| formula | space group | case | functional | remark | ⁶⁹Ga nuclear quadrupole coupling eQV_zz/h [MHz] | net unpaired spin inside the atomic Voronoi polyhedron [electrons] |
|---|---|---|---|---|---|---|
| beta-Ga₂O₃ | C2/m | interstitial oxygen, charge -1, spin 1/2, about Ci symmetry, nucleus: Ga with 4 O at 1.81 to 1.86 Å, 6.06 Å from the atom with the most spin, mean of 2 alike | r2SCAN on HSE06 geometries | this charge is never the stable one | 16.1 | 0.001 |